LiAgF3 (Pnma) (bands: r2scan) was studied in constrained RPA (on r2SCAN's bands without spin), where its repulsion U in the frontier d bands by constrained RPA equals 4.1 eV, its Hund's coupling J in the frontier d bands by constrained RPA equals 0.33 eV, its ratio U/W of the frontier d bands by constrained RPA equals 2.10 and its ratio of the cost of moving an electron between two ions to its orbitals' spread by hopping equals 2.80.
NaAgZr2F11 (P-1) (bands: r2scan) was studied in constrained RPA (on r2SCAN's bands without spin), where its repulsion U in the frontier d bands by constrained RPA equals 4.1 eV, its ratio U/W of the frontier d bands by constrained RPA equals 30.19 and its ratio of the cost of moving an electron between two ions to its orbitals' spread by hopping equals 28.00.
tolbachite (CuCl2) (C2/m) was studied in constrained RPA (on PBEsol's bands without spin), where its repulsion U in the frontier d bands by constrained RPA equals 2.7 eV, its ratio U/W of the frontier d bands by constrained RPA equals 3.30 and its ratio of the cost of moving an electron between two ions to its orbitals' spread by hopping equals 3.28.
Within constrained RPA (on r2SCAN's bands without spin), Rb2CrF5 (P4/mmm) (bands: r2scan) is found to have a repulsion U in the frontier d bands by constrained RPA of 7.4 eV, a Hund's coupling J in the frontier d bands by constrained RPA of 0.55 eV, a ratio U/W of the frontier d bands by constrained RPA of 13.33 and a ratio of the cost of moving an electron between two ions to its orbitals' spread by hopping of 18.50.
Within constrained RPA (on PBEsol's bands without spin), MgV2O5 (Cmcm) is found to have a repulsion U in the frontier d bands by constrained RPA of 2.5 eV, a ratio U/W of the frontier d bands by constrained RPA of 2.34 and a ratio of the cost of moving an electron between two ions to its orbitals' spread by hopping of 2.61.
Within constrained RPA (on r2SCAN's bands without spin), Ba2VO4 (I4/mmm) (bands: r2scan) is found to have a repulsion U in the frontier d bands by constrained RPA of 3.5 eV, a Hund's coupling J in the frontier d bands by constrained RPA of 0.40 eV, a ratio U/W of the frontier d bands by constrained RPA of 1.66 and a ratio of the cost of moving an electron between two ions to its orbitals' spread by hopping of 1.82.
Cu(NO3)2 (C2/c) was studied in constrained RPA (on PBEsol's bands without spin), where its repulsion U in the frontier d bands by constrained RPA equals 3.8 eV, its ratio U/W of the frontier d bands by constrained RPA equals 2.97 and its ratio of the cost of moving an electron between two ions to its orbitals' spread by hopping equals 3.13.
Within constrained RPA (on r2SCAN's bands without spin), orthorhombic TbCrO3 (bands: r2scan) is found to have a repulsion U in the frontier d bands by constrained RPA of 3.5 eV, a Hund's coupling J in the frontier d bands by constrained RPA of 0.45 eV, a ratio U/W of the frontier d bands by constrained RPA of 2.13 and a ratio of the cost of moving an electron between two ions to its orbitals' spread by hopping of 3.11.
Ni2VO4F (I41/amd) (bands: r2scan) was studied in constrained RPA (on r2SCAN's bands without spin), where its repulsion U in the frontier d bands by constrained RPA equals 3.3 eV, its Hund's coupling J in the frontier d bands by constrained RPA equals 0.50 eV, its ratio U/W of the frontier d bands by constrained RPA equals 2.07 and its ratio of the cost of moving an electron between two ions to its orbitals' spread by hopping equals 2.79.
CuSO4 (P-1) was studied in constrained RPA (on PBEsol's bands without spin), where its repulsion U in the frontier d bands by constrained RPA equals 2.9 eV, its ratio U/W of the frontier d bands by constrained RPA equals 3.15 and its ratio of the cost of moving an electron between two ions to its orbitals' spread by hopping equals 3.77.
Within constrained RPA (on r2SCAN's bands without spin), KFeSiO4 (P63) (bands: r2scan) is found to have a repulsion U in the frontier d bands by constrained RPA of 5.0 eV, a Hund's coupling J in the frontier d bands by constrained RPA of 0.44 eV, a ratio U/W of the frontier d bands by constrained RPA of 2.78 and a ratio of the cost of moving an electron between two ions to its orbitals' spread by hopping of 9.91.
Within constrained RPA (on PBEsol's bands without spin), NiI2 (Pnma) is found to have a repulsion U in the frontier d bands by constrained RPA of 1.2 eV, a Hund's coupling J in the frontier d bands by constrained RPA of 0.24 eV, a ratio U/W of the frontier d bands by constrained RPA of 1.06 and a ratio of the cost of moving an electron between two ions to its orbitals' spread by hopping of 1.14.
Within constrained RPA (on PBEsol's bands without spin), Cu3Cd(OH)6Cl2 (R-3m) is found to have a repulsion U in the frontier d bands by constrained RPA of 2.7 eV, a ratio U/W of the frontier d bands by constrained RPA of 2.21 and a ratio of the cost of moving an electron between two ions to its orbitals' spread by hopping of 1.94.
ThVO4 (P4/nmm) (bands: r2scan) was studied in constrained RPA (on r2SCAN's bands without spin), where its repulsion U in the frontier d bands by constrained RPA equals 4.1 eV, its ratio U/W of the frontier d bands by constrained RPA equals 3.77 and its ratio of the cost of moving an electron between two ions to its orbitals' spread by hopping equals 4.00.
K2NaPdF6 (I4/mmm) (bands: r2scan) was studied in constrained RPA (on r2SCAN's bands without spin), where its repulsion U in the frontier d bands by constrained RPA equals 5.6 eV, its Hund's coupling J in the frontier d bands by constrained RPA equals 0.39 eV, its ratio U/W of the frontier d bands by constrained RPA equals 5.18 and its ratio of the cost of moving an electron between two ions to its orbitals' spread by hopping equals 16.20.
Within constrained RPA (on r2SCAN's bands without spin), CuVBr4 (Cmcm) (bands: r2scan) is found to have a repulsion U in the frontier d bands by constrained RPA of 2.3 eV, a Hund's coupling J in the frontier d bands by constrained RPA of 0.37 eV, a ratio U/W of the frontier d bands by constrained RPA of 1.81 and a ratio of the cost of moving an electron between two ions to its orbitals' spread by hopping of 2.90.